First-principles data

crystal & theory & result \\
\hline
cubic CaTe (100) on a SiO$_{2}$ (110) [I$\bar{4}$2d] substrate & r2SCAN+rVV10 & shortest film–substrate distance 2.21 Å \\
hexagonal Ru (10$\bar{1}$0) on an orthorhombic GeF$_{2}$ (101) substrate & r2SCAN+rVV10 & shortest film–substrate distance 2.16 Å; potential step due to the interface dipole 0.432 eV \\
triclinic HfZrO$_{4}$ (001) [baddeleyite (001)] on a trigonal SiO$_{2}$ (10$\bar{1}$0) substrate & r2SCAN+rVV10 & shortest film–substrate distance 1.62 Å \\
monoclinic MoO$_{2}$ (10$\bar{1}$) on a cubic BAs (110) substrate & r2SCAN+rVV10 & shortest film–substrate distance 1.42 Å; potential step due to the interface dipole -0.540 eV \\